Computed values

## Th3B2C3 in #10
r2SCAN results
average interband ε₂ between 800 and 2500 nm: 20

## Ag2AlF5 (silver aluminum fluoride) in #63
r2SCAN results
average volume per atom: 12.8 A^3/atom

## Cs2Y2ZrSe6 (cesium yttrium zirconium selenide) in #12
HSE06 results
theoretical smallest direct gap: 2.74 eV
theoretical SOC-corrected band gap: 2.07 eV
theoretical minimum vertical band gap in the presence of SOC: 2.64 eV

## Na2SrThBr8 (sodium strontium thorium bromide) in #10
r2SCAN+rVV10 results
sodium electric field gradient (Vzz): 0.56 ×10²¹ V/m²
sodium electric field gradient (EFG) asymmetry parameter: 0.25
absolute value of the nuclear quadrupole coupling constant of sodium: 1.40 MHz
highest NQR transition frequency for Na: 0.709 MHz
strontium electric field gradient (Vzz): -8.19 ×10²¹ V/m²
strontium electric field gradient (EFG) asymmetry parameter: 0.41